Computed values

## InGaZnO4 in a low-density amorphous state at 5.24 g/cm³, H atom (neighbours Ga at 1.57 Å (which has 4 O); nearest O at 2.70 and 2.79 Å) at an O vacancy holding one H (charge -1; as H on metal; the missing O was bonded to 2 Ga and 1 Zn; nearest metals Zn at 1.5 Å, Ga at 1.7 Å, Ga at 2.1 Å, In at 3.3 Å and In at 3.8 Å)
r2SCAN results
remark: such values missed their lab check, which had only other elements; a learned potential made the glass; metals trap two of the electrons, and in HSE06 such forms are almost never as stable as charge +1
²H C_Q: 0.070 MHz
EFG asymmetry parameter η: 0.06

## amorphous In-Ga-Zn-O (In:Ga:Zn = 4:2:3), H atom (of a hydroxyl; nearest O at 0.997 and 1.74 Å; its O has In at 2.26 Å (which has 5 O), In at 2.27 Å (6 O), In at 2.31 Å (4 O)) at an O vacancy holding two H (charge +2; as one H on metal and a hydroxyl; the missing O was bonded to 3 In; nearest metals In at 2.0 Å, In at 2.2 Å, In at 2.2 Å, Ga at 3.0 Å and Zn at 3.1 Å)
LAK on r²SCAN geometries results
remark: such values missed their lab check, which had only other elements; a learned potential made the glass
²H C_Q: 0.199 MHz
EFG asymmetry parameter η: 0.08